{"formula": "bare Ru(0001)", "case": "reaction Hf(NO3)4 → HfN4O12* (with its ring open) at a full inhibitor layer of (dimethylamino)trimethylsilane (bound by SiMe3(NMe2) → SiC5H14N* + ½ H2; 1.9 per nm²), 1.57 nm² cell", "xc": "rev-vdW-DF2//r2SCAN+rVV10", "remark": "not checked against measurements; other bonds change too; the inhibitors move aside, over an unknown barrier", "ΔE, separated reactants → adsorbed products [eV]": -4.57}
{"formula": "rutile TiO2 with 2 Al for Ti and 1 O vacancy in 16 formula units", "case": "lowest arrangement found, (110) film strained 50% of the way to the lattice of MoO2, space group Cm", "xc": "DD-PBE0 on r2SCAN+rVV10 geometries", "remark": "not checked against measurements; the rutile cell can't hold a distortion that may lower it; for one orientation of the dopants", "theoretical E_gap [eV]": 3.35}
{"formula": "aqueous cleavage of the Si-O bond of Si(CH2Cl)(OH)2-OSiH3 (a cluster model of a low-k film or a silane's monolayer) by water", "case": "3 additional explicit water molecules, pure water, associative mechanism", "xc": "ωB97M-V/SMD//B3LYP-D4", "remark": "this method missed its lab check; in ωB97M-V/SMD it lies below a neighboring minimum, so is no barrier from that side", "relative Gibbs free energy of TS1 (Si-O bond forming and 2 H transfers, 25 °C, separated reactants set to zero) [kJ mol⁻¹]": 89.2, "relative Gibbs energy of TS2 (hydrogen transfer, 25 °C, separated reactants as zero) [kJ mol⁻¹]": 82.2, "Gibbs free energy change from the isolated reactants to transition state 3 (silicon–oxygen bond scission) at 25 °C [kJ mol⁻¹]": 77.4}
{"formula": "(20-21)[1-210] symmetric tilt grain boundary in AlB2-type TiB2", "xc": "r²SCAN", "remark": "not checked against measurements; the cut leaves faces that lie above the crystal's plain ones", "work of separation of the interface [J/m2]": 5.92}
{"formula": "a-In–Ga–Zn–O with cation ratio In:Ga:Zn = 1:1:2", "case": "In atom (bonded to 5 O; 3.41 Å from the defect) at interstitial H (charge +1; as a hydroxyl; nearest metals Zn at 2.5 Å, Zn at 2.6 Å, Zn at 2.6 Å, Zn at 2.9 Å and Zn at 3.0 Å)", "xc": "LAK on r2SCAN geometries", "remark": "such values missed their lab check, which had only other elements; a learned potential made the glass; includes a lasting rearrangement of the glass", "¹¹⁵In quadrupole coupling C_Q (eQV_zz/h) [MHz]": -258}
{"formula": "amorphous SiO2 with 4.1 OH per nm²", "case": "reaction O-H* + MoCl5 → O-MoCl4* + HCl at a full inhibitor layer of ethanol (bound by EtOH + OH* → C2H5O* + H2O; 3.4 per nm²), 1.45 nm² cell", "xc": "rev-vdW-DF2//r2SCAN+rVV10", "remark": "not checked against measurements; one patch of a glass that a learned potential made; the slab has a lower form", "energy of the transition state with respect to the separated reactants [eV]": 1.27, "barrier height measured from the adsorbed state [eV]": 1.82, "inhibitor-induced shift in transition-state energy (inhibited minus uninhibited surface, each at its best site) [eV]": 1.57}
{"formula": "rhodium", "sg": "Fm-3m", "case": "relaxed (111)[11-2] shear, constant hydrostatic P = 4 GPa, stress and strain measured from the pressurized state", "xc": "r²SCAN", "minimum acoustic wave modulus ρv_min² (12.2% shear strain) [GPa]": 30.6}
{"formula": "Ge(001) 2×1 surface without co-adsorbates", "case": "reaction BH2* → BH* + H* (decomposition of an adsorbed fragment; the group's H moves to a surface Ge atom that is three or more bonds from its site, and its B atom bonds to a surface Ge atom that is two bonds from its site) at the two atoms of one dimer (Ge-BH2 and Ge-H), in-plane supercell area 2.56 nm²", "xc": "r2SCAN+rVV10", "remark": "the surface rearranged as it relaxed", "zero-point correction to the activation barrier [eV]": -0.13}